{"formula": "interstitial Cu atom diffusing along the (10-13) twin boundary of WC-prototype TaN", "xc": "RPBE", "remark": "not checked against measurements; a path might leave an antisite behind", "migration barrier in the easiest direction minus the bulk's [eV]": -2.39, "migration barrier in the easiest direction minus the bulk's, plus the segregation energy [eV]": -7.65}
{"formula": "diffusion of the interstitial F along the coherent interface of C54 TiSi2(001) with O-terminated α-quartz SiO2(0001)", "case": "matched at 1:1 surface cells, rotated by 0.1°, SiO2 strained by -2.9% and -3.4%, with a the shortest axis and c the longest", "xc": "RPBE", "remark": "the same calculation in r2SCAN missed its lab check; an idealized interface; some host atoms leave their sites in the lowest form", "migration barrier in the easiest direction minus the bulk's [eV]": 1.41, "migration barrier in the easiest direction minus the bulk's, plus the segregation energy [eV]": -2.27}
{"formula": "diffusion of the substitutional S–Al-vacancy pair along the Σ3 (112)[1-10] STGB of CsCl-type RuAl", "xc": "RPBE", "remark": "not checked against measurements; the defect's lowest form includes an antisite, and might come apart; not relaxed in its magnetic state; a lower path may exist", "migration barrier in the easiest direction minus the bulk's [eV]": -0.68, "migration barrier in the easiest direction minus the bulk's, plus the segregation energy [eV]": -1.15}
{"formula": "diffusion of the interstitial H along the coincidence interface of Al-terminated θ-CuAl2(001) with two sheets of graphene", "case": "matched at 3:20 surface cells, rotated by 15°, graphene strained by 3.5% and -0.4%", "xc": "RPBE+D4", "remark": "the same calculation in r2SCAN missed its lab check; an idealized interface; its electronic state is unsure; its dispersion energy is unsure; the path in the bulk is nearly flat, and its top is unsure", "migration barrier in the easiest direction minus the bulk's [eV]": 0.55, "migration barrier in the easiest direction minus the bulk's, plus the segregation energy [eV]": 0.08}
{"formula": "diffusion of the Al self-interstitial along the coincidence interface of RuAl(110) with O-terminated α-quartz SiO2(0001)", "case": "matched at 10:6 surface cells, rotated by 0°, SiO2 strained by 1.1% and -1%", "xc": "PBEsol", "remark": "the same calculation in r2SCAN missed its lab check; an idealized interface; not relaxed in its magnetic state; the defect's lowest form includes an antisite, and might come apart; a path might leave an antisite behind; the interface was relaxed in a higher electronic state", "migration barrier in the easiest direction minus the bulk's [eV]": 1.39, "migration barrier in the easiest direction minus the bulk's, plus the segregation energy [eV]": -4.32}